First-principles data

crystal & case & method & remark & nuclear quadrupole coupling constant C_Q of ¹⁷O [MHz] \\
\hline
amorphous InGaZnO_x (In/Ga/Zn molar ratio 3/2/1) & O atom (bonded to 2 In, 1 Ga and 1 Zn; 3.32 Å from the defect) at an O vacancy (charge +2; the missing O was bonded to 1 In, 2 Ga and 1 Zn; nearest metals In at 2.3 Å, Ga at 2.3 Å, Ga at 2.4 Å, Zn at 2.9 Å and Ga at 3.0 Å) & LAK on r2SCAN geometries & such values missed their lab check; a learned potential made the glass & -2.52 \\